Calculated properties

the aqueous cleavage of the Si-Si bond of Si(OH)3-SiH2CH3 (a cluster model of carbon-doped silicon) by HF2⁻, 3 further explicit waters, etchant at 1 mol/L, associative path by LC-ωPBE-D3(BJ)/SMD//B3LYP-D4 (remark: this method missed its lab check) => Gibbs free energy barrier at 25 °C (largest rise from the reactants or any preceding minimum) 109.6 kJ mol⁻¹, log10 k (Eyring, per bond, k in s⁻¹, 25 °C, 1 M etchant) -6.4
zinc-blende InP (space group F-43m), Ge on P's site, charge 0, spin 1/2, about C1 symmetry, nucleus: Ge with 4 In at 2.57 to 2.70 Å, part of the defect and with the most spin by HSE06 hybrid DFT (remark: sensitive to the k-mesh) => spin density integrated over the atom's Voronoi cell 0.323 electrons, s-orbital spin population in the atom's PAW sphere 0.002 electrons, PAW-sphere p spin population of the atom 0.166 electrons, d-projected spin magnetization within the atom's PAW sphere 0.002 electrons
a free-standing (100) film of 6 cation layers cut from antipolar orthorhombic (Pbca) ZrO2, indexed on a 10.1 × 5.3 × 5.1 Å cell, with 1 × (O replaced by NH) on each face per 27 Å² cell by HSE06 on r2SCAN+rVV10 geometries (remark: not checked against measurements; the bare film is only metastable; sensitive to the arrangement of H) => change in ionization potential relative to the bare film (from the bulk VBM, averaged over both surfaces) -0.85 eV
4H-SiC (space group P63mc), Zn_Si center, 4H polytype, Si(h) site, q = -1, 1 unpaired electron, no phonon-carrier scattering, directionally averaged by HSE06 (partly with r2SCAN force constants) + T-matrix and Boltzmann transport (remark: the same calculation in r2SCAN missed its lab check on dopants that give free carriers; the defect's scattering is probably a little low; leaves out scattering by the defect's spin or reorientation; rough, as its electronic state depends on the k-points) => phononic thermal conductivity at 300 K with 1 × 10¹⁷ defects per cubic centimeter 468 W/m-K, 300 K lattice thermal conductivity at a defect density of 1E18 cm-3 443 W/m-K, κ_lat(300 K) at a defect concentration of 1×10¹⁹ cm⁻³ 347 W/m-K, phonon thermal conductivity at 300 K and a defect density of 1 × 10²⁰ cm⁻³ 186 W/m-K
amorphous In-Zn oxide (In:Zn = 1:5), Zn atom (bonded to 4 O; 3.86 Å from the defect) at an O vacancy holding one H (charge -1; as H on metal; the missing O was bonded to 4 Zn; nearest metals Zn at 1.9 Å, Zn at 1.9 Å, Zn at 2.0 Å, Zn at 2.5 Å and In at 3.0 Å) by r2SCAN meta-GGA (remark: such values missed their lab check; a learned potential made the glass; it may ionize in a larger cell; metals trap two of the electrons, and in HSE06 such forms are almost never as stable as charge +1) => ⁶⁷Zn quadrupolar coupling constant C_Q 34.4 MHz, electric field gradient asymmetry parameter 0.55
rhombohedral TiBaO3, Y_Ti center by r2SCAN with HSE06 band edges (remark: less sure for a partly filled d or f shell; the host's gap is unsure; the carriers probably lie mostly on the host's atoms; this method missed its lab check) => (1+/1-) CTL above the VBM 0.51 eV, (1+/1-) CTL below the CBM 3.45 eV
fourth transition state in the aqueous cleavage of the Si-Si bond of SiF3-SiH2SiH3 (a cluster model of silicon) by OH⁻, 3 further explicit waters, etchant at 1 mol/L, associative path; at this point: 2 H transfers by B3LYP-D4/C-PCM => silicon–silicon separation along the bond to the leaving group 4.215 Å, abs(ν_imag) 419 1/cm
amorphous ternary oxide containing indium and zinc in a mole ratio of 1 to 2, O atom (bonded to 2 In and 2 Zn; 3.35 Å from the defect) at an O vacancy with one H 2.6 Å away (charge -1; as H on metal; the missing O was bonded to 2 In and 1 Zn; the metals nearest to the vacant site are Zn at 1.7 Å, In at 1.7 Å, In at 1.9 Å, In at 3.2 Å and Zn at 3.7 Å) by LAK on r2SCAN geometries (remark: such values missed their lab check; a learned potential made the glass; metals trap two of the electrons, and in HSE06 such forms are almost never as stable as charge +1) => electric quadrupole coupling constant C_Q of the O-17 nucleus 1.61 MHz
amorphous ternary oxide containing indium and gallium in a mole ratio of 1 to 5, In atom (bonded to 5 O at 2.07 to 2.29 Å), quenched structure 6, no defects by r2SCAN meta-GGA (remark: such values missed their lab check, which had only other elements; a learned potential made the glass) => indium-115 quadrupolar coupling C_Q -282 MHz, electric field gradient asymmetry parameter 0.81
hexagonal La2O3 (space group P-3m1), Mn_La center, charge 0, spin 2, about C1 symmetry, nucleus: O with 1 Mn at 1.89 Å and 3 La at 2.41 to 2.53 Å, 1.89 Å from the atom with the most spin, mean of 2 alike by r2SCAN on HSE06 geometries => quadrupolar coupling constant χ of oxygen-17 -2.79 MHz, spin density integrated over the atom's Voronoi cell 0.050 electrons
pristine monoclinic HfO2(001), C atom (in C6H16NSi; bonded to H, N and 2 C; one of 2 alike) of reacted SiH3(NiPr2) (split into C6H16NSi (on Hf and O) and H (on Hf)), coverage = 0.95/nm2 by r2SCAN ΔSCF on r2SCAN+rVV10 geometries (remark: not checked against measurements; the surface is metastable, as it has a lower form; other products may be lower) => core-level C 1s binding-energy shift (relative to C bonded to H, N and 2 C in gaseous SiH3(NiPr2)) -0.11 eV, initial-state part of the C 1s shift (relative to C bonded to H, N and 2 C in gaseous SiH3(NiPr2)) 0.79 eV, final-state (screening) part of the C 1s shift (relative to C bonded to H, N and 2 C in gaseous SiH3(NiPr2)) -0.90 eV
zircon-type HfSiO4, Al_Si-Ti_Hf pair, charge +1, spin 1, about C1 symmetry, nucleus: O with 1 Si at 1.62 Å and 2 Hf at 2.11 to 2.35 Å, 2.71 Å from the atom with the most spin by r2SCAN on HSE06 geometries => quadrupolar coupling constant χ of oxygen-17 2.80 MHz, spin density integrated over the atom's Voronoi cell 0.055 electrons
amorphous Ga-Zn oxide (Ga:Zn = 1:1), O atom (bonded to 1 Ga and 2 Zn; 3.73 Å from the defect) at interstitial H (charge -1; as a hydroxyl; nearest metals Zn at 2.4 Å, Ga at 2.5 Å, Ga at 2.6 Å, Zn at 2.6 Å and Ga at 2.9 Å) by r2SCAN meta-GGA (remark: such values missed their lab check; a learned potential made the glass; metals trap two of the electrons) => electric quadrupole coupling constant C_Q of the O-17 nucleus 5.09 MHz, electric field gradient asymmetry parameter 0.58
intralayer Pd interstitial in free-standing monolayer 2H-MoSe2 by rev-vdW-DF2 (remark: the same atoms are lower as another defect; not checked against measurements) => binding energy of the free neutral atom to the sheet (positive if bound) -0.67 eV
reaction Cu(P(CH3)3)(acac)* → Cu(acac)* + P(CH3)3* on Al-terminated θ-CuAl2(001) precovered with 2.7 CH3CH(CH2)CH3 per nm², 1.83 nm² cell, acac: acetylacetonate by optB88-vdW//rev-vdW-DF2 (remark: the same calculation in rev-vdW-DF2 missed its lab check on clean surfaces' barriers; the surface itself rearranges; a bond is so stretched that an adsorbate may be little more than its pieces; the layer rearranges into a higher form than its reference, and a lower one may exist; an adsorbed state may be short-lived; it may split as it lands; the saddle has no imaginary mode on a rigid slab; the search may have missed a lower arrangement of the layer; further bonds break past the saddle) => activation energy from the adsorbed reactant 0.87 eV
Mo(110)/w-Al0.67Sc0.33N(0001)/Mo(110) capacitor in short circuit, 8 cation planes thick, ordered alloy with zigzag chains of the rarer cation, bcc Mo strained to fit the film, abrupt single-domain model, with 1/3 N added for each outermost cation at its top interface, polarized toward the top interface by LDA on r2SCAN+rVV10 geometries (remark: the same calculation in HSE06 missed its lab check) => E_C − E_F at the interface that the polarisation points away from 0.78 eV, n-type Schottky barrier with polarisation pointing towards the interface 1.25 eV, E_F − E_V at the interface that the polarisation points away from 2.03 eV, Schottky barrier for holes Φ_Bp (P toward the contact) 1.56 eV
adsorbate-free Mo(110), band of the symmetric Mo-F stretch of F bonded to three Mo (one mode per cell) at the reacting site after the step WF6 → WF5* + F*, A_cell = 1.1 nm² by r2SCAN+rVV10 (remark: the product may have lower forms) => d_avg of the bonds involved in the stretching mode 2.182 Å, Cartesian force constant of the bonded pair projected onto the bond axis 5.6 eV/Å²
GaN, Cd_Ga-Cd_Ga pair, M_tot = 3 μ_B at q = +1, M_tot = 2 μ_B at q = 0 by HSE06 hybrid DFT (remark: the spin is unsure; from an extrapolated curve; such values missed their lab check) => relaxation energy in charge state +1, from the equilibrium geometry of charge state 0 0.30 eV, Huang–Rhys factor on the q = +1 potential energy surface, starting from the q = 0 structure 7.0
Ga vacancy near the Al2O3/In0.5Ga0.5As(001) (As-terminated) interface, IF 1, upper As-terminated (001) In0.5Ga0.5As face against Al2O3, depth 5.4 Å in In0.5Ga0.5As, NN: 4 As by HSE06 hybrid DFT (remark: one site in one model; one charge is only metastable; the defect moves or rebonds away from this site; not converged with the cell's size; this method missed its lab check; includes rebonding) => vertical trap level above E_V of In0.5Ga0.5As, charge state 0 → +1 0.41 eV, E_rel (q: 0 → +1, after the vertical transition) 0.43 eV, ΔQ between the relaxed geometries of charge states +1 and 0 7.0 amu^½ Å
AlNi (space group Pm-3m), vacancy-mediated migration of Re, replacing nickel, with a nickel-site vacancy as its partner by RPBE on r2SCAN geometries (remark: the same calculation in r2SCAN missed its lab check) => activation energy of diffusion at a fixed vacancy concentration 3.28 eV
Ti2N (space group P42/mnm), diffusion of interstitial Ir by r2SCAN meta-GGA => local magnetic moment on Ir in the transition state 0 μ_B, relaxation volume ΔV_rel at the transition state 15.9 Å^3, shortest Ir-Ti interatomic distance at the saddle point 2.19 Å, shortest Ir-N interatomic distance at the saddle point 2.63 Å
Si nitride Si-N scission by HF (SiF3-N(SiH3)2 cluster, aqueous phase), extra explicit waters: 2, etchant: 1 M, mechanism: associative by r2SCAN-D4/SMD//B3LYP-D4 (remark: this method missed its lab check) => ΔG(separated reactants → adduct IM3) at 25 °C -27.7 kJ mol⁻¹, ΔG(separated reactants → product complex) at 25 °C -35.2 kJ mol⁻¹
TaN (31-41) twin boundary (WC type) by LAK + Landauer transport (remark: the same calculation in r2SCAN missed its lab check on pure metals' clean boundaries; sensitive to the cell, as the crystal has few channels) => area-specific resistance 47.6 fΩ m², average reflection probability R 57.4 %, areal Landauer conductance 0.01207 ×10¹⁵ S/m²
bare Ir(111) substrate, ordered monolayer of the alcohol C18H38O (R-OH → RO* + ½ H2, R = octadecyl), 5.24 molecules/nm², 1 per cell by optB88-vdW on rev-vdW-DF2 geometries (remark: not checked against measurements; a thicker slab probably binds a little more strongly) => reaction energy per molecule relative to the uncoated surface and gas-phase molecules (negative = favorable) -2.00 eV